PET-OMat-S (machine-learned potential) gives Zn2PN3 [Cmc2_1, No. 36] (-2% [100] uniaxial strain) an E(ε) − E(0) of 3.380 meV/atom and a σ_uniaxial (tensile > 0) of -5.070 GPa. r2SCAN meta-GGA predicts that ordered Mg0.5Hg0.5MoN2 [P-3m1, No. 164] has an average DOS within approximately ±0.2 eV of the Fermi level of 0.362 states/eV per atom. BEEF-vdW gives MgScPt [Cmcm, No. 63] an average DOS within approximately ±0.2 eV of the Fermi level of 0.687 states/eV per atom, a Voigt–Reuss–Hill shear modulus of 37.16 GPa, a modulus of elasticity (Hill average) of 98.29 GPa, a Poisson's ratio (Hill) of 0.323, a polycrystalline longitudinal sound velocity of 4.307 km s⁻¹ and a transverse wave speed c_T in a polycrystalline solid of 2.205 km s⁻¹. DFT (PBEsol) predicts that Ba2AuP [Fm-3m, No. 225] (-0.75% (111) biaxial strain) (remark: doubtful) has an average ε_∞ of 20.26 and a n_∞ (orientational average) of 4.501. HSE06 hybrid DFT predicts that ordered Cs2Cd0.5Hg0.5Br [Amm2, No. 38] has a cell volume per atom of 54 Å³ per atom. optB88-vdW predicts that Pb5S3Se2 [R-3m] has a bulk modulus B_0 of 49 GPa. r2SCAN-L predicts that Cu3Au-type NbIr3 has an average DOS within approximately ±0.4 eV of the Fermi level of 0.432 states/eV per atom. HSE06 hybrid DFT gives TaW3Mo4 [Pmmm, No. 47] a cell volume per atom of 16 Å³ per atom. DFT (PBEsol) predicts that ordered Sc2Se0.5S2.5 [Pm, No. 6] (remark: doubtful) has an average ε_∞ of 8.001 and a n_∞ (orientational average) of 2.829. PET-MAD-S 1.6+D3(BJ) (machine-learned potential) gives ordered Cu2ZnSnSe3.5S0.5 [P1, No. 1] an E_f of -0.5 eV atom⁻¹. DFT (PBEsol) gives PtAlSi [F-43m, No. 216] a bulk modulus B_0 of 159 GPa. DFT (PBEsol) gives K2Li2SnTe4 [Fmm2, No. 42] (+1.2% (001) biaxial strain) (remark: doubtful) an average ε_∞ of 6.835 and a n_∞ (orientational average) of 2.614. DFT (PBEsol) predicts that Mg6NPBi2 [Fm-3m] has a cell volume per atom of 20 Å³ per atom. PET-MAD-S 1.6 (machine-learned potential) predicts that chalcopyrite ZnSiN2 has a frequency of the lowest Γ-point optical mode (negative values denote imaginary frequencies) of 187.4 cm-1. rMS-RPBEl predicts that Y2MnRe3Al4C2 [Fmmm, No. 69] (remark: doubtful: it includes the strain energy of another functional's geometry) has an E_f of -0.3 eV atom⁻¹. DFT (PBEsol) predicts that Ta3N2S [P6_3/mmc, No. 194] has a theoretical density of 13.94 g/cm³, a ⟨d_NN⟩ of 2.244 Å, a cell length a of 3.113 Å, a c of 17.12 Å and an average distance from the N site to its 6 nearest neighbors of 2.188 Å.